TlHCO2 (space group #52) / DFT-r2SCAN / a-axis electron effective mass: 0.40 mₑ / effective electron mass in the b direction: 0.92 mₑ / c-axis electron effective mass: 1.0 mₑ
Pt5Ni (space group #123) / DFT-r2SCAN / volume per atom: 14.6 Å³/atom
C6H4N10S2Zn (space group #15) / r²SCAN + SOC / valence-band spin splitting Δv: 0.00 meV / VB spin-splitting coefficient α: 0.00 eV Å / magnitude of the conduction-band spin splitting: 0.00 meV / conduction-band spin-splitting coefficient α: 0.00 eV Å
Zn4HfMg (space group #191) / DFT-r2SCAN / magnitude of e²qQ/h at the Hf site: 474 MHz / highest ν_NQR(Hf): 102 MHz / electric field gradient Vzz at Zn: 7.64 ×10²¹ V/m² / (Vxx − Vyy)/Vzz at the Zn site: 0.00 / magnitude of e²qQ/h at the Zn site: 22.5 MHz / highest ν_NQR(Zn): 6.76 MHz
C13H21NaO4 (space group P1) / r²SCAN+rVV10 shifted to the HSE06 gap / refractive index n at 44° from [010] (λ = 589 nm): 1.57 / n (λ = 589 nm, E at 3° to a): 1.66 / n at 589 nm along the indicatrix axis 41° from the crystallographic c axis: 1.70
CdEuP2O7 (space group #2) / DFT-r2SCAN / calculated Eg: 0.00 eV
UBaCs2Se4 (space group #10) / r²SCAN+rVV10 / 5p orbital population per Cs atom (occupied states): 6.0 / band center ε_5p − E_VBM of occupied Cs states: -9.05 eV / 5p orbital population per Ba atom (occupied states): 6.0 / band center ε_5p − E_VBM of occupied Ba states: -12.79 eV / 6d orbital population per U atom (occupied states): 2.3 / 5f orbital population per U atom (occupied states): 2.9
PuSr2CsCl8 (space group #47) / r²SCAN+rVV10 shifted to the HSE06 gap / direct absorption onset at α = 1 μm⁻¹: 5.55 eV / calculated absorption onset relative to the band gap: 2.05 eV / direct absorption onset at α = 10 μm⁻¹: 6.00 eV / absorption coefficient at 589 nm from direct transitions: 0.00 per μm / ideal solar cell efficiency for a 0.5 μm thick absorber with direct absorption only: 0.0 %
TaRuGa (space group P-62m) / DFT-r2SCAN / formation energy per atom: -0.43 eV per atom
hexagonal Mn3Ge (space group P63/mmc) / DFT-r2SCAN / plasma energy: 3.01 eV / root mean square (RMS) electron velocity on the Fermi surface: 2.84 ×10⁵ m/s / ρ·λ: 16.6 ×10⁻¹⁶ Ω m² / smallest intraband plasma frequency: 2.95 eV / max. plasma freq.: 3.11 eV / resistivity–mean free path product along the best axis: 15.5 ×10⁻¹⁶ Ω m²
MnKCl2F (space group #123) / r²SCAN+U / 2p orbital population per F atom (occupied states): 5.8 / band center ε_2p − E_VBM of occupied F states: -3.53 eV
Ti8C4O3N (space group #166) / DFT-r2SCAN / average Bader volume of Ti: 8.0 Å^3 / average Bader volume of C: 12.2 Å^3 / average Bader volume of O: 11.2 Å^3 / average Bader volume of N: 12.1 Å^3